Computed values

formula; system; functional; remark; Eth (thermochemical, 0 K) [eV]
gas-phase dissociative ionization e⁻ + Ti(NMe2)(OH) → Ti(OH) + NMe2⁺ (rearranged) + 2 e⁻; -; PBE0-D3(BJ)//ωB97X-D3(BJ); "not checked against measurements; a ground state's spin is unsure"; 9.38
gas-phase dissociative ionization e⁻ + As(NMe2)2 → As(NMe2) + NMe2⁺ (rearranged) + 2 e⁻; -; B2GP-PLYP-D3(BJ)//ωB97X-D3(BJ); "not checked against measurements; a ground state's spin is unsure"; 8.07
gas-phase dissociative ionization e⁻ + V(NtBu)Br3 → V(NtBu)Br2⁺ + Br + 2 e⁻; -; PBE0-D3(BJ)//ωB97X-D3(BJ); not checked against measurements; 11.22
e⁻ + AsH₂(bis(trimethylsilyl)amide) → AsH₂ + rearranged bis(trimethylsilyl)amide⁺ + 2 e⁻ in the gas phase; hmds: bis(trimethylsilyl)amido; r2SCAN-D4//ωB97X-D3(BJ); not checked against measurements; 8.41